Calculated properties

midpoint of the 1/6[11-2](111) slip path in a random fcc Au<sub>0.917</sub>Pt<sub>0.083</sub> alloy, before any segregation
functional: PBEsol on r²SCAN geometries
remark: not checked against measurements
generalized stacking fault energy: 108 mJ/m²

ZB GaN containing 41.7% erbium (cation basis), 0 GPa, Ga<sub>28</sub>Er<sub>20</sub>N<sub>48</sub> quasirandom supercell, single configuration
functional: HSE06 on r²SCAN+rVV10 geometries
remark: not checked against measurements
energy relative to the wurtzite phase: 82.6 meV per formula unit

gas-phase dissociative electron attachment e⁻ + TeMeCl → TeCl⁻ + CH3
functional: B2GP-PLYP-D3(BJ)//ωB97X-D3(BJ)
remark: not checked against measurements
thermochemical threshold energy at 0 K: -0.10 eV

gas-phase DEA reaction CHClBrI + e⁻ → CHBrI + Cl⁻
functional: r²SCAN-D4//ωB97X-D3(BJ)
remark: not checked against measurements
thermochemical threshold energy at 0 K: -0.59 eV

O-deficient site (V_O) with added N close to the a-Al<sub>2</sub>O<sub>3</sub>/a-InGaZnO<sub>4</sub> interface, in the amorphous InGaZnO<sub>4</sub>, 1.6 Å away from interface 2
functional: r2SCAN meta-GGA
remark: one site in one model; a metastable level in HSE06; the glass itself may hold the carrier; includes a wider rearrangement of the stack; an unsure charge correction; the same calculation in HSE06 missed its lab check
transition level above valence band of amorphous InGaZnO4 (+3/+2): 1.26 eV

cyclo[C(C)CHCHCHCH]* → cyclo[C(C)CCHCHCH]* + H* on Rh(211)
functional: RPBE//rev-vdW-DF2
activation barrier from the adsorbed reactant: 0.85 eV

Mo (110), bare, dicarbonyl(methylcyclopentadienyl)(nitrosyl)molybdenum adsorbed on a full inhibitor layer of bis(dimethylamino)dimethylsilane (bound by SiMe2(NMe2)2 → SiC6H17N2* + ½ H2; 2.0 per nm²), 1.54 nm² surface unit cell
functional: transition-state theory on optB88-vdW//r²SCAN+rVV10
remark: not checked against measurements; with estimated vibrations
Arrhenius activation energy of molecular desorption (250 °C): 0.75 eV
log10 of the rate constant of molecular desorption in s⁻¹ (150 °C): 9.0
log10 of the rate constant of molecular desorption in s⁻¹ (250 °C): 10.7
log10 of the rate constant of molecular desorption in s⁻¹ (350 °C): 11.8

wet chemical oxidation of the Si-Si bond of Si(OH)<sub>3</sub>-SiH<sub>3</sub> (Si cluster model) with aqueous Br<sub>2</sub>, concerted oxidation with 3 additional explicit waters, etchant concentration 1 mol L⁻¹
functional: r²SCAN-D4/SMD//B3LYP-D4
remark: this method missed its lab check; a structure keeps a stray imaginary mode
Gibbs energy of the reactant complex relative to the separated reactants (25 °C): 17.9 kJ/mol

CH<sub>3</sub>CH* → CH<sub>3</sub>C* + H* on Si-terminated HfSi(210) (b < c < a)
functional: rev-vdW-DF2
remark: this method missed its lab check
activation barrier from the adsorbed reactant: 1.05 eV

InGaZnO<sub>4</sub> in the amorphous state, O atom (bonded to 1 In, 2 Ga and 1 Zn; 3.75 Å from the defect) at interstitial H (charge -1; as a hydroxyl; nearest metals Ga at 2.3 Å, Ga at 2.4 Å, Zn at 2.4 Å, In at 2.6 Å and Zn at 2.7 Å)
functional: LAK on r²SCAN geometries
remark: such values missed their lab check; a learned potential made the glass; it may ionize in a larger cell; metals trap two of the electrons, and in HSE06 such forms are almost never as stable as charge +1; includes a lasting rearrangement of the glass
quadrupole coupling C_Q of ¹⁷O: 3.69 MHz

decomposition of adsorbed Al(iPr-amd)(CH<sub>3</sub>) to adsorbed Al(CH<sub>3</sub>) and adsorbed N,N'-diisopropylacetamidinate on the NiAl(110) surface terminated by both aluminum and nickel, iPr-amd: N,N'-diisopropylacetamidinate
functional: harmonic transition-state theory on r²SCAN+rVV10//rev-vdW-DF2
remark: the same calculation in rev-vdW-DF2 missed its lab check on barriers; DFT didn't follow the whole path
log10 of the forward rate constant in s⁻¹ (200 °C): 4.1
log10 of the forward rate constant in s⁻¹ (300 °C): 5.7
log10 of the forward rate constant in s⁻¹ (400 °C): 6.8
log10 of the backward rate constant in s⁻¹ (300 °C, per site at unit coverages): 8.0

aluminum nitride (P6<sub>3</sub>mc, hexagonal), shear displacement of 1/3[-12-10] across the (10-10) slip plane, cut between planes with d = 1.79 Å, hole carrier density 2×10²⁰ cm⁻³
functional: LDA on r²SCAN geometries
remark: not checked against measurements
unstable stacking fault energy (relaxed only along the normal): 2559 mJ/m²

bond-breaking step that turns adsorbed CH<sub>3</sub>NCH<sub>2</sub> into adsorbed CH<sub>3</sub>NCH plus hydrogen adatom on N/Ti-terminated TiN(100)
functional: r²SCAN+rVV10//rev-vdW-DF2
remark: not checked against measurements
reaction energy (each species adsorbed separately): 0.48 eV

ZrClBr<sub>2</sub>⁺ formation from gas-phase ZrClBr<sub>3</sub> (e⁻ + ZrClBr<sub>3</sub> → ZrClBr<sub>2</sub>⁺ + Br + 2e⁻)
functional: r²SCAN-D4//ωB97X-D3(BJ)
remark: not checked against measurements
thermochemical threshold energy at 0 K: 11.93 eV

reaction Ru(cymene)(chd)* → Ru(cyclo[C(C(CH3)2)CHCHC(CH3)CHCH])(chd)* + H* on Ru(0001) precovered with 0.6 cymene per nm², 1.59 nm² cell, chd: 1,3-cyclohexadiene, cymene: p-cymene
functional: harmonic transition-state theory on optB88-vdW//rev-vdW-DF2
remark: the same calculation in rev-vdW-DF2 missed its lab check on clean surfaces' barriers; may be too fast, as any rise to the separated fragments isn't counted
log10 of the forward rate constant in s⁻¹ (200 °C): 10.4
log10 of the forward rate constant in s⁻¹ (300 °C): 10.9
log10 of the forward rate constant in s⁻¹ (400 °C): 11.2

O<sub>2</sub> on a free-standing MoS<sub>2</sub> monolayer, undissociated, 0.72 molecules/nm²
functional: r²SCAN+rVV10
deformation energy of the surface: 0.00 eV
deformation energy of the adsorbate: 0.00 eV
interaction energy of the deformed adsorbate and surface: -0.11 eV
nonlocal dispersion term of the adsorption energy: -0.08 eV
zero-point energy change on adsorption: 0.01 eV
highest harmonic wavenumber of the adsorbate: 1620 cm-1

cubic SrTiO3 (Pm-3m), interstitial Cl
functional: r²SCAN with HSE06 band edges
remark: a lower state may be missing; the guest may have taken a host atom's site
highest stable charge: 1 e
lowest stable charge: -1 e

lithium niobate (R3c, rhombohedral), LiNbO<sub>3</sub> structure, sheared on the (0001) plane in the [2-1-10] direction, all other stresses zero
functional: r2SCAN meta-GGA
shear modulus (at small strain): 59 GPa

H monomer on Ag(111)
functional: transition-state theory on PBEsol with r²SCAN+rVV10's prefactor
remark: the same calculation in r2SCAN+rVV10 missed its lab check on barriers; only a scale, as the barrier is under 3 kT
rate per path of hopping in the easiest direction (250 °C): 8.3e+11 s⁻¹
rate per path of hopping in the easiest direction (400 °C): 1.5e+12 s⁻¹

an isolated pair of neutral Kr and Pt atoms, lowest electronic state found, classical scattering by the repulsive part of the potential, by centre-of-mass energy
functional: scalar-relativistic r²SCAN
remark: not checked against measurements
momentum-transfer cross section (at 100 eV): 4.96 Å²
momentum-transfer cross section (at 300 eV): 3.26 Å²
momentum-transfer cross section (at 1000 eV): 1.88 Å²
momentum-transfer cross section (at 3000 eV): 1.03 Å²

a-In-Ga-O (cation ratio In:Ga = 1:1), O atom (bonded to 2 In and 1 Ga; 2.94 Å from the defect) at interstitial H (charge -1; as H on metal; nearest metals Ga at 1.6 Å, Ga at 2.5 Å, Ga at 2.5 Å, In at 2.9 Å and Ga at 3.2 Å)
functional: r2SCAN meta-GGA
remark: not checked against measurements; a learned potential made the glass; usually not the lowest form at this charge; without the cell's charged background, about 0.2 eV higher per unit of positive charge; with the core hole its sign may differ
initial-state O 1s binding-energy shift (relative to its element's mean in the defect-free film): -0.15 eV
initial-state O 1s binding-energy shift (relative to the same atom without the defect): 0.11 eV

bond-breaking step that turns adsorbed AlClI into adsorbed AlCl plus iodine adatom on Al/Ir-terminated IrAl(110)
functional: harmonic transition-state theory on RPBE//rev-vdW-DF2
remark: DFT didn't follow the whole path
log10 of the forward rate constant in s⁻¹ (200 °C): 10.3
log10 of the forward rate constant in s⁻¹ (300 °C): 10.6
log10 of the forward rate constant in s⁻¹ (400 °C): 10.8
log10 of the backward rate constant in s⁻¹ (300 °C, per site at unit coverages): 6.5

an isolated pair of neutral Be and Ni atoms, lowest electronic state found, relative to the separate atoms
functional: scalar-relativistic Hartree-Fock
remark: not checked against measurements
interaction energy (0.1 Å apart): 8027.9 eV
interaction energy (0.125 Å apart): 5606.2 eV
interaction energy (0.15 Å apart): 4094.5 eV
interaction energy (0.2 Å apart): 2351.2 eV
interaction energy (0.25 Å apart): 1441.3 eV
interaction energy (0.3 Å apart): 933.7 eV

organosilicate glass (SiCOH) with one methyl group to each Si (modelled as Si22C22O33H66), one HF molecule, at one cell's bottleneck, centred 1.89 Å from the nearest atom of the undisturbed glass, closest contact H to H 2.02 Å
functional: transition-state theory on r²SCAN+rVV10
remark: not checked against measurements; the glass is a bond-switching model; may hold only below about 10^3 Pa; a lower path may be missing; the top is approximate, as no saddle converged; uncertain by an order of magnitude or more; a real film may be far more permeable
log10 of the permeability in mol/(m s Pa) (that cell's, dilute gas, 25 °C): -10.9

adsorbed Zn cluster of size n = 6 on Si(111) whose top Si atoms each carry one H, lowest in energy among the flat-lying isomers
functional: r²SCAN+rVV10
shortest Zn-Zn distance within the cluster: 2.54 Å
shortest distance to a surface H atom: 2.22 Å
net Bader charge on the cluster: 0.22 e
net Hirshfeld spin moment on the cluster: 0.0 μB
adhesion energy against the free cluster frozen in this shape (positive if bound): 1.16 eV

amorphous In-Ga-Zn oxide (In:Ga:Zn = 4:1:1), O atom (bonded to 2 In, 1 Ga and 1 Zn; 3.73 Å from the defect) at an O vacancy (charge 0; the missing O was bonded to 4 In; nearest metals In at 1.7 Å, In at 1.9 Å, In at 2.4 Å, In at 2.7 Å and In at 3.5 Å)
functional: LAK on r²SCAN geometries
remark: such values missed their lab check; a learned potential made the glass
quadrupole coupling C_Q of ¹⁷O: -1.25 MHz

freestanding HfO<sub>2</sub> membrane with (001) faces and 6 cation layers, derived from the monoclinic P21/c polymorph, 2 Cl in place of one O, substitution density 1 per 26 Å² on each surface
functional: HSE06 on r²SCAN+rVV10 geometries
remark: this method missed its lab check; the k-mesh can miss a band edge
ionisation energy (from the bulk band edge, mean of both faces): 9.12 eV

SrPtIn<sub>4</sub> (Cmcm, orthorhombic), geometry optimized at the r²SCAN level, axis convention a < c < b
functional: HSE06 + Boltzmann transport with a constant relaxation time
remark: the same calculation in r2SCAN missed its lab check on Hall coefficients for a constant mean free path; a component's sign depends on the scattering that is assumed
ordinary weak-field Hall coefficient at 295 K (negative if electron-like) (field along a): 0.989 ×10⁻¹⁰ m³/C
ordinary weak-field Hall coefficient at 295 K (negative if electron-like) (field along b): 0.138 ×10⁻¹⁰ m³/C
ordinary weak-field Hall coefficient at 295 K (negative if electron-like) (field along c): 2.85 ×10⁻¹⁰ m³/C
ordinary weak-field Hall coefficient at 295 K (negative if electron-like) (averaged over directions): 1.33 ×10⁻¹⁰ m³/C

gaseous TaHCl4
functional: PBE0-D3(BJ)
Ta-H distance (centre to ligand): 1.722 Å
shortest Ta-Cl distance (centre to ligand): 2.260 Å
longest Ta-Cl distance (centre to ligand): 2.290 Å
intrinsic atomic orbital charge on the central Ta: 1.21 e
Bader charge on the central Ta: 2.47 e

the gas-phase reaction Al(CH3CH(CH3)O)(C2H5)2 → AlH(CH3CH(CH3)O)(C2H5) + C2H4
functional: optB88-vdW//PBE0-D3(BJ)
remark: the same calculation in ωB97M-V missed its lab check
reaction enthalpy at 298 K: 110.3 kJ/mol

Al at the Σ11 (113) symmetric tilt boundary about [1-10] in fcc Cu, substitutional at Cu site, 3.14 solute atoms/nm²
functional: LAK + Landauer transport
remark: the same calculation in r2SCAN missed its lab check on pure metals' clean boundaries; may not be converged
specific resistance added to the clean boundary's: 0.0634 fΩ m²
specific resistance: 0.130 fΩ m²
mean electron reflection probability: 12.9 %
Landauer conductance per area: 0.9862 ×10¹⁵ S/m²

W (110), bare, reaction HfCl4 → HfCl3* + Cl* at a full inhibitor layer of methanesulfonic acid (bound by MeSO3H → CH3SO3* + ½ H2; 6.1 per nm²), less one molecule per cell,, in-plane cell area 1.48 nm², pressure of the gas 10 Pa
functional: transition-state theory on rev-vdW-DF2//r²SCAN+rVV10
remark: not checked against measurements; from a constrained structure, not a true saddle; the inhibitors move aside, over an unknown barrier; the top may be a constrained point on the way into the layer; with estimated vibrations
Arrhenius activation energy of the reaction from the adsorbed state (250 °C): 0.82 eV
log10 of the rate constant of the reaction from the adsorbed state in s⁻¹ (250 °C): 5.6
log10 of the reverse rate constant in s⁻¹ (250 °C): 5.9
log10 of the forward rate per site in s⁻¹, ignoring the reverse reaction (250 °C): 1.3